Computed values

r²SCAN+rVV10 predicts that Pb6LaO7Br (Cmcm) has a maximum phonon frequency of 571 cm⁻¹, a highest LO phonon frequency at Γ of 560 cm⁻¹, a mean vibrational frequency of 212 cm⁻¹, a Debye temperature from the mean phonon frequency of 406 K, a largest gap in the vibrational density of states (VDOS) of 10 cm⁻¹ and a vibrational energy at 0 K of 39.3 meV/atom.

r2SCAN gives Ba5Nb3O3F20 (P63/m) a maximum phonon frequency of 919 cm⁻¹, a highest LO phonon frequency at Γ of 917 cm⁻¹, a mean vibrational frequency of 264 cm⁻¹, a Debye temperature from the mean phonon frequency of 507 K, a largest gap in the vibrational density of states (VDOS) of 316 cm⁻¹ and a vibrational energy at 0 K of 49.1 meV/atom.

r2SCAN gives SrMg2V2O8 (I41cd) a maximum phonon frequency of 954 cm⁻¹, a mean vibrational frequency of 397 cm⁻¹, a Debye temperature from the mean phonon frequency of 761 K, a largest gap in the vibrational density of states (VDOS) of 262 cm⁻¹, a vibrational energy at 0 K of 73.8 meV/atom and a heat capacity per unit mass at constant volume and 298 K of 0.647 kJ/(kg K).

r²SCAN+rVV10 gives Cd5TeSe4 (P3m1) a maximum phonon frequency of 202 cm⁻¹, a highest LO phonon frequency at Γ of 202 cm⁻¹, a mean vibrational frequency of 118 cm⁻¹, a Debye temperature from the mean phonon frequency of 226 K, a largest gap in the vibrational density of states (VDOS) of 15 cm⁻¹ and a vibrational energy at 0 K of 21.9 meV/atom.

r²SCAN+rVV10 predicts that C4H16B2N2 (P-1) has a maximum phonon frequency of 3143 cm⁻¹, a mean vibrational frequency of 1318 cm⁻¹, a Debye temperature from the mean phonon frequency of 2528 K, a largest gap in the vibrational density of states (VDOS) of 931 cm⁻¹, a vibrational energy at 0 K of 245.1 meV/atom and a heat capacity per unit mass at constant volume and 298 K of 1.60 kJ/(kg K).

r²SCAN+U gives FeO (C2/c) a maximum phonon frequency of 569 cm⁻¹, a highest LO phonon frequency at Γ of 566 cm⁻¹, a mean vibrational frequency of 287 cm⁻¹, a Debye temperature from the mean phonon frequency of 550 K, a largest gap in the vibrational density of states (VDOS) of 0 cm⁻¹ and a vibrational energy at 0 K of 53.4 meV/atom. In experiments on FeO (B1 (NaCl), wüstite, Fm-3m), the zone-centre LO phonon is 530 cm⁻¹ (single crystal, 298 K, approximate value, slightly nonstoichiometric FeO1-x). In experiments on FeO (phase not stated), the Debye temperature is 360 K (calorimetric, from heat capacity near 40 K, apparently counted per formula unit rather than per atom).

r2SCAN predicts that arsenopyrite-type RhSb2 (remark: may be too low, without LO-TO splitting) has a maximum phonon frequency of 236 cm⁻¹.

r²SCAN+U predicts that MoF3 (R-3c) has a maximum phonon frequency of 635 cm⁻¹, a highest LO phonon frequency at Γ of 635 cm⁻¹, a mean vibrational frequency of 286 cm⁻¹, a Debye temperature from the mean phonon frequency of 549 K, a largest gap in the vibrational density of states (VDOS) of 71 cm⁻¹ and a vibrational energy at 0 K of 53.2 meV/atom.

r²SCAN+rVV10 predicts that TlAcI (R-3m) has a maximum phonon frequency of 128 cm⁻¹, a mean vibrational frequency of 76 cm⁻¹, a Debye temperature from the mean phonon frequency of 146 K, a largest gap in the vibrational density of states (VDOS) of 0 cm⁻¹, a vibrational energy at 0 K of 14.1 meV/atom and a heat capacity per unit mass at constant volume and 298 K of 0.132 kJ/(kg K).

r2SCAN predicts that BaMg(CO3)2 (R-3c) has a maximum phonon frequency of 1575 cm⁻¹, a highest LO phonon frequency at Γ of 1575 cm⁻¹, a mean vibrational frequency of 544 cm⁻¹, a Debye temperature from the mean phonon frequency of 1043 K, a largest gap in the vibrational density of states (VDOS) of 295 cm⁻¹ and a vibrational energy at 0 K of 101.1 meV/atom.

r2SCAN gives Sc2CrIrO8 (Cmmm) (remark: has imaginary modes; may be too low, without LO-TO splitting) a maximum phonon frequency of 807 cm⁻¹.

r2SCAN predicts that KGa(SeO4)2 (C2/m) has a maximum phonon frequency of 979 cm⁻¹, a highest LO phonon frequency at Γ of 979 cm⁻¹, a mean vibrational frequency of 390 cm⁻¹, a Debye temperature from the mean phonon frequency of 749 K, a largest gap in the vibrational density of states (VDOS) of 231 cm⁻¹ and a vibrational energy at 0 K of 72.6 meV/atom.